First-principles data

Ge, C_Ge–C_Ge, net spin 0 μB at charge 0 and 1 μB at charge -1; HSE (remark: a lower electronic state was found; the pair isn't bound at some charges; one vibration describes it poorly; such values missed their lab check); HR factor, q = 0, starting at the q = -1 geometry: 15; ħΩ (charge 0, 0/-1 configuration coordinate): 51 meV; ħΩ (charge -1, 0/-1 configuration coordinate): 14 meV
layered hexagonal GaN co-doped with 16.7 cat% Ca and 16.7 cat% Ti, held flat, clamped to the wurtzite phase's (0001) plane at 0% biaxial strain, one quasi-random Ga32Ca8Ti8N48 cell; GGA-PBEsol (remark: not checked against measurements); a: 3.300 Å; c-axis lattice parameter: 4.890 Å
surface reaction Hf(CH3)(ads) + H(ads) → Hf(ads) + CH4(ads) on Hf/N-terminated HfN(100); harmonic transition-state theory on optB88-vdW//rev-vdW-DF2 (remark: the same calculation in rev-vdW-DF2 missed its lab check on barriers; the saddle is only one stage's, and another may be higher; a lower minimum lies just before the saddle; DFT didn't follow the whole path); log₁₀(k_1/s⁻¹), forward step, per site with θ = 1 for each adsorbed reactant, T = 200 °C: -0.1; log₁₀(k_1/s⁻¹), forward step, per site with θ = 1 for each adsorbed reactant, T = 300 °C: 2.4; log₁₀(k_1/s⁻¹), forward step, per site with θ = 1 for each adsorbed reactant, T = 400 °C: 4.1
BAs in F-43m, Ca on B's site at the coherent twin boundary on (111), a rotation twin, charge -1, relative to its site in the bulk on the polar fault's lower-energy side; r2SCAN (VASP) (remark: not checked against measurements; a lower structure may be missing; uncertain by about 0.005 eV from the potential step across the fault); relative energy of the site in a hexagonally stacked layer 1.1 Å from the fault centre towards the anion-terminated face: -0.128 eV; relative energy of the site with local cubic stacking 1.7 Å from the fault midplane on the cation-face side: -0.521 eV; segregation energy E_seg (negative if favorable) in locally cubic stacking, 3.8 Å from the fault center on the anion-face side: 0.162 eV; relative energy of the site with local cubic stacking 4.5 Å from the fault midplane on the cation-face side: 0.032 eV; segregation energy E_seg (negative if favorable) in locally cubic stacking, 6.6 Å from the fault center on the anion-face side: 0.034 eV
4H-SiC in P63mc, no. 186, Be_Si–Mg_Si, on the hexagonal site of Si and the hexagonal site of Si, net spin 1 μB at charge -1 and 0 μB at charge -2, in a metastable form at charge -2; HISS (remark: the spin is unsure); configuration coordinate displacement ΔQ for the -1/-2 transition: 0.87 amu^½ Å; largest atomic displacement between the -1 and -2 charge states: 0.09 Å
Al2O3 (amorphous, clean surface), etch step *OH + *OH → *O + H2O(g) (H2O forming from OH and a neighbouring OH; once the site has reacted with 2 HCl), at a site with one O that starts bonded to H at 0.97, Al at 1.85, Al at 1.88 and Al at 2.40 Å, whose 0.97 Å bond breaks, 1.11 nm² cell; HSE06-D3(BJ)//r2SCAN+rVV10 (remark: not checked against measurements; includes a rearrangement after desorption; one patch of a glass that a learned potential made); desorption energy of the gas-phase product: 0.70 eV
a 3-atom Co cluster on bare wurtzite ZnO(10-10), lowest form found, unreacted with the surface; r2SCAN+rVV10 (remark: this method missed its lab check; rests on an intact structure that is metastable against reacting with the surface); energy gain per atom on clustering of isolated adatoms (positive if clustering is favorable): 0.59 eV; single-atom removal energy, referenced to an isolated adatom on the surface: 0.91 eV; cluster binding energy per atom with respect to atoms in vacuum (> 0 if bound): 3.07 eV
H-covered GaN(000-1) surface, reaction GaCl3(g) + H* → GaCl2* + HCl(g) (exchange with a surface group; the molecule's Cl atom bonds to the surface group's H atom, and the rest of the molecule stays on the surface) at a surface N atom, H on three top atoms in four, 1.05 nm² cell; r2SCAN+rVV10 (remark: not checked against measurements); energy of reaction between isolated reactants and isolated products: -0.24 eV
HfAl2O5 with an amorphous structure, reaction Hf-O + H2 → Hf-H + H-O of one molecule with one Hf-O bond, at one 1.93 Å bond picked for a low transition state, with the attacked Hf bonded to 7 O, and the leaving O to 2 Hf at an angle of 150° to the bond; r2SCAN+rVV10 (remark: not checked against measurements; a learned potential made the glass; the search is unsure in glasses with a metal); relative energy ΔE of the reactant complex (free gas + empty glass = 0): 0.54 eV
Mo(cyclo[CCHCHCHCHCH])(a) → Mo(a) + cyclo[CCHCHCHCHCH](a) on the Mo(321) facet precovered by C at 7.2 per nm², 1.11 nm² cell; harmonic transition-state theory on rev-vdW-DF2 (remark: this method missed its lab check on clean surfaces' barriers; the surface itself rearranges; the layer rearranges into a higher form than its reference, and a lower one may exist; the barrier may be far too high, as the path may not begin at the reactant's lowest pose); log10 of the forward rate coefficient in s⁻¹ at 200 °C: -6.1; log10 of the forward rate coefficient in s⁻¹ at 300 °C: -2.6; log10 of the forward rate coefficient in s⁻¹ at 400 °C: -0.2
CHCCCH on Ir(100); rev-vdW-DF2 (remark: this method missed its lab check); E_ad (negative = bound): -5.17 eV; formation energy relative to CH4(g) and H2(g): 3.68 eV
F diffusion along the Σ13 (510)[001] symmetric tilt grain boundary in bcc W; RPBE (remark: the same calculation in r2SCAN missed its lab check); segregation energy relative to the most stable site in bulk W (negative = favourable): -3.36 eV
TiTaN2 in I41/amd, no. 141, one O atom captured by the Ta monovacancy, O next to 1 Ti and 2 Ta and 3 N, one Ti atom moved from its own site to a site of Ta; r2SCAN+rVV10 on rescaled r2SCAN geometries (remark: not checked against measurements; the real crystal is probably full of vacancies, unlike this ideal one; the lone vacancy reconstructs, with one Ti atom moved from its own site to a site of Ta); ZPE-uncorrected E_bind(O_i–vacancy) with attraction taken as positive: 0.89 eV; energy released when the vacancy captures an interstitial O atom (positive if exothermic, with r²SCAN zero-point correction): 0.90 eV
gas-phase reaction NiCl2(cod) → NiCl2 + cod, cod: 1,5-cyclooctadiene; a collision-limit estimate on CCSD(T)//PBE0-D3(BJ) (remark: not checked against measurements; a ground state's spin is unsure; the program warned about an electronic state); log10 k_∞ (s⁻¹), upper bound, 200 °C: 3.8; log10 k_∞ (s⁻¹), upper bound, 300 °C: 6.3; log10 k_∞ (s⁻¹), upper bound, 400 °C: 8.1
c-BN, P_i center, in the lowest form on its migration path; r²SCAN (remark: a rival form or path lies close; not checked against measurements); ΔV_rel (q = +1, E_F = E_V): 17.0 Å³; relaxation volume in charge state +1 with the Fermi level at the conduction band minimum: 17.5 Å³
metathesis reaction TaH(CH3)2Cl2 + AlH3 → TaH2(CH3)Cl2 + AlH2(CH3) in the gas phase; ωB97X-D3(BJ); ΔS_TS (298 K, 1 bar, singlet, step 2 of 2, vs. separated reactants): -167.7 J/(mol K); zero-point vibrational energy (ZPVE) of the transition state relative to the separated reactants for singlet step 2 of 2: 11.9 kJ mol⁻¹
Si on C's site near the interface of nitrided SiO2 on the polar faces of 4H-SiC, 3.1 Å into the 4H-SiC from interface 2, the C face, (000-1), of 4H-SiC against nitrided SiO2, at a site bonded to 4 Si, Fermi level at the VBM of 4H-SiC, against Si and graphite; r²SCAN (remark: one site in one model; not checked against measurements); defect formation energy in charge state 0: 3.40 eV; defect formation energy in charge state -1: 5.61 eV; defect formation energy in charge state -2: 7.68 eV
SiHI2* on Mo3Si(110) (Si-terminated) with 14.8 N per nm² pre-adsorbed, 1.35 nm² cell; rev-vdW-DF2 (remark: the surface itself rearranges; the layer rearranges into a lower form than its reference; the layer has a lower arrangement that the search missed; may include a further rebuilding of the surface); nearest-neighbour distance from adsorbate Si to surface Si: 2.37 Å; length of the longest I-Si bond within the adsorbed species: 2.48 Å; Si–H bond distance in the adsorbate: 1.50 Å
amorphous Ga-Zn-O with Ga:Zn = 2:1, O atom (bonded to 2 Ga and 1 Zn; 3.59 Å from the defect) at an O vacancy (charge 0; the missing O was bonded to 2 Ga and 1 Zn; nearest metals Ga at 1.6 Å, Zn at 1.8 Å, Ga at 2.3 Å, Ga at 2.5 Å and Zn at 3.4 Å); LAK on r2SCAN geometries (remark: such values missed their lab check; a learned potential made the glass); electric quadrupole coupling constant C_Q of the O-17 nucleus: 5.07 MHz
oxygen vacancy in amorphous indium–gallium–zinc oxide (In:Ga:Zn atomic ratio 2:3:1), 174-atom sample no. 4; HSE06 + transition-state theory with r2SCAN prefactors (remark: a learned potential made the glass; not checked against measurements; corrected for the glass's own relaxation); activation energy of the defect's diffusivity at charge +2, 100 to 400 °C: 1.22 eV; lg(D_0 / cm² s⁻¹), charge state +2, Arrhenius fit over 100–400 °C: -1.0
In-Ga-Zn oxide (amorphous, 3:2:1 metal atomic ratio), O atom (bonded to 1 In, 1 Ga and 1 Zn; 3.25 Å from the defect) at an O vacancy (charge 0; the missing O was bonded to 3 In and 1 Zn; nearest metals In at 1.9 Å, Zn at 1.9 Å, In at 2.1 Å, In at 3.2 Å and Zn at 3.5 Å); r²SCAN (remark: not checked against measurements; a learned potential made the glass; it may ionize in a larger cell; with the core hole its sign may differ); O 1s XPS binding energy shift (initial-state approximation) referenced to the mean of all O sites in the defect-free film: -0.47 eV; initial-state O 1s core-level binding energy shift relative to the same atom in the defect-free structure: -0.04 eV
gas-phase oxidative addition of HI to Mo(C6H6)(CO)2 to form MoH(C6H6)I(CO)2; PW6B95-D3(BJ)//ωB97X-D3(BJ) (remark: the same calculation in ωB97M-V missed its lab check on transition metals' reaction enthalpies; the path may end in a higher isomer of the product); molar reaction enthalpy Δ_rH at T = 298 K: -184.3 kJ mol⁻¹
WO2Cl2 adsorbed on Si-terminated tetragonal WSi2(112) precovered with 4.0 N(CH3)2 per nm², 1.24 nm² cell; RPBE//rev-vdW-DF2 (remark: the same calculation in rev-vdW-DF2 missed its lab check on clean surfaces; the surface itself rearranges; the layer rearranges into a higher form than its reference, and a lower one may exist; it may split as it lands); E_ads − E_ads(clean surface), positive if weaker: 2.84 eV
an O vacancy in amorphous Sn-Zn oxide (Sn:Zn = 1:2); HSE06 (relaxed in HSE06) (remark: a learned potential made the glass; not checked against measurements); σ_sites of the minimum single-hop vacancy hopping barrier, q = +2: 0.35 eV
stibnite Sb2S3 in Pnma, Pb on Sb's site, on the 4c site with 6 S neighbours at a mean 2.84 Å; HSE; r_min(Pb–S), charge state q = +1: 2.81 Å; Pb displacement from the ideal lattice site, charge state +1: 0.59 Å; r_min(Pb–S), charge state q = -1: 2.81 Å; Pb displacement from the ideal lattice site, charge state -1: 0.28 Å
bare Ni(111), ordered monolayer of the phosphonic acid C11H26NO3P (R-PO(OH)2 → RPO3H* + ½ H2, R = 11-aminoundecyl), 4.81 molecules per nm², 1 per cell; rev-vdW-DF2 (remark: this kind of calculation missed its lab check; such changes were mostly too negative); coating-induced work function change: -1.88 eV
aqueous equilibrium [MoO(OH)3(H2O)] + NO3⁻ + H⁺ ⇌ [MoO(NO3)(OH)2(H2O)2], ligand, in any protonation state: nitrate; ωB97M-V/SMD//B3LYP-D4 with no outer waters and a literature proton hydration energy (remark: not checked against measurements, and ωB97M-V/SMD's mean absolute error on binding constants is 9.3 log units); log10(K_eq) at T = 25 °C: -1.8; ΔG° of reaction at 25 °C: 10.5 kJ mol⁻¹
MoBr4···CH3OH precursor complex on the gas-phase protolysis pathway to Mo(CH3O)Br3 + HBr, triplet; r2SCAN-D4//ωB97X-D3(BJ) (remark: not checked against measurements); enthalpy change from the free reactants at 298 K: -63.6 kJ mol⁻¹
HfS2 in P-3m1, no. 164, 1T polytype, in tension along [10-10], other stresses relaxed; r2SCAN+rVV10; effective elastic modulus of the slowest sound wave at tensile strain ε = 12.5%: 6.7 GPa
In-Ga-Zn oxide (amorphous, 1:3:6 metal atomic ratio), O atom (bonded to 1 In, 1 Ga and 2 Zn at 1.86 to 2.17 Å), defect-free, quenched sample 6; r²SCAN (remark: such values missed their lab check; a learned potential made the glass); electric quadrupole coupling constant C_Q of the O-17 nucleus: 1.44 MHz; quadrupolar asymmetry parameter η_Q: 0.70
tausonite (SrTiO3), Zn_Ti center; r2SCAN with HSE06 band edges (remark: the host's gap is unsure; the carriers probably lie mostly on the host's atoms); (0/2-) thermodynamic transition level above the valence band edge: 0.58 eV; (0/2-) thermodynamic transition level below the conduction band edge: 2.75 eV
HfO2 in Pca21, no. 29, N_O–Sc_Hf, charge +3, at a 3-fold site of O, C1 symmetry, local vibrational mode: the 2nd highest of 2, an asymmetric O-N-O stretch; r²SCAN (remark: its lab check passed, but had no case like this); harm. freq.: 914 1/cm; harmonic vibrational frequency with the defect's ¹⁴N replaced by ¹⁵N: 897 1/cm